DFT results

Within DFT (r2SCAN), Ba4ZnTiOs2O12 in P4/mmm, #123 is found to have an energy of formation of -2.45 eV per atom.

YMn2GaGe in I4mm, #107 was studied in DFT (r2SCAN), where its energy of formation equals -0.56 eV per atom.

Within DFT (r2SCAN), Pb2Cu2OF6 in P1 is found to have an energy of formation of -1.88 eV per atom.

Within DFT (r2SCAN), Pd2As2Se3 in Pmn21, #31 is found to have an energy of formation of -0.28 eV per atom.

NaCaMnO4 in Fdd2, #43 was studied in r2SCAN+U, where its energy of formation equals -2.18 eV per atom.

Within DFT (r2SCAN), YNiZn4 in P-6m2, #187 is found to have an energy of formation of -0.38 eV per atom.

AgLaOTe in P4/nmm was studied in r2SCAN+rVV10, where its energy of formation equals -2.13 eV per atom.

Within r2SCAN+rVV10, thallium calcium bromide in Pnma, #62 is found to have an energy of formation of -1.77 eV per atom.

Within DFT (r2SCAN), full-Heusler Fe2NbGa is found to have an energy of formation of -0.14 eV per atom.

Within DFT (r2SCAN), LiIrNbO6 in P42nm, #102 is found to have an energy of formation of -1.79 eV per atom.

Within DFT (r2SCAN), NaCrOS in I41md is found to have an energy of formation of -1.58 eV per atom.

Within r2SCAN+U, Cr2ThSi2O8 in P422 is found to have an energy of formation of -2.85 eV per atom.

delafossite copper tantalum nitride was studied in hybrid DFT (HSE06), where its energy of formation equals -0.63 eV per atom.

Within DFT (PBE), Fe2VSi in Fm-3m is found to have an energy of formation of -0.49 eV per atom.

Within DFT (r2SCAN), CoBrCl in Pmn21 is found to have an energy of formation of -0.77 eV per atom.

Within DFT (r2SCAN), Cs2YInH6 in Fm-3m, #225 is found to have an energy of formation of -0.19 eV per atom.

CuMn3Cr4O12 in Imm2, #44 was studied in DFT (r2SCAN), where its energy of formation equals -2.02 eV per atom.

BaYbSn in Pnma, #62 was studied in DFT (PBE), where its energy of formation equals -0.63 eV per atom.

LiPrPtSn in F-43m, #216 was studied in DFT (r2SCAN), where its energy of formation equals -0.92 eV per atom.

LiYbBi in P63mc, #186 was studied in r2SCAN+rVV10, where its energy of formation equals -0.89 eV per atom.

Rb2MnF5 in Cmc21, #36 was studied in r2SCAN+U+rVV10, where its energy of formation equals -2.97 eV per atom.

BaRh2Ge2 in P21/c was studied in DFT (r2SCAN), where its energy of formation equals -0.81 eV per atom.

Within r2SCAN+U+rVV10, rubidium ferrite in Ima2, #46 is found to have an energy of formation of -1.77 eV per atom.

Within HSEsol, CsCdIn3P4 in Cm, #8 is found to have an energy of formation of -0.31 eV per atom.

Within DFT (PBE), FeCoB in Ima2, #46 is found to have an energy of formation of -0.29 eV per atom.

Within DFT (r2SCAN), TlInBr2 in Amm2, #38 is found to have an energy of formation of -0.87 eV per atom.

Within DFT (r2SCAN), Pd2AuAl in P4/mmm, #123 is found to have an energy of formation of -0.64 eV per atom.

Within DFT (r2SCAN), KPt2ScO6 in Cmcm, #63 is found to have an energy of formation of -1.65 eV per atom.

AgPd2SnSe4 in R-3m, #166 was studied in DFT (r2SCAN), where its energy of formation equals -0.25 eV per atom.

Within DFT (r2SCAN), magnesium thioaluminate in Pmn21, #31 is found to have an energy of formation of -1.38 eV per atom.

Within optB88-vdW, NaCuS in P4/nmm, #129 is found to have an energy of formation of -0.72 eV per atom.

Within DFT (r2SCAN), SrPt2As2 in P21/c, #14 is found to have an energy of formation of -0.85 eV per atom.